Simulation summary

* wurtzite cadmium selenide [P63mc]: DFT (r2SCAN) ε_∞ (r2SCAN) 6.37 [experiment: electronic permittivity 5.98 (wurtzite, averaged)]
* ZrNb2C3 [P-3m1]: DFT (r2SCAN) net spin moment 0.00 μ_B/atom
* Ru16AgSi15 [Fm-3m]: DFT (r2SCAN) volumetric mass density 8.89 g/cc, energy relative to the most stable decomposition products 46 meV per atom, cohesive energy 6.00 eV atom⁻¹, D(E_F) 0.19 per eV per atom
* GeSi2Se6 [Fdd2]: r2SCAN+rVV10 formation energy -0.43 eV atom⁻¹